DFT results

When a Ga atom (bonded to 4 O at 1.83 to 1.86 Å) in amorphous Ga2O3 (a-Ga2O3) (defect-free, melt-quenched sample 3) is calculated with r²SCAN with semicore states (remark: such values missed their lab check; a learned potential made the glass), the quadrupole coupling C_Q of ⁷¹Ga is 30.8 MHz.